Computed values

Al(tBu)3 adsorbed on α-cristobalite SiO2(101) with 4.9 single silanols per nm², coverage 0.61 per nm², intact | rev-vdW-DF2//r2SCAN+rVV10 (remark: the same calculation in r2SCAN+rVV10 missed its lab check) | E_slab+ads − E_slab − E_ads,free: -1.29 eV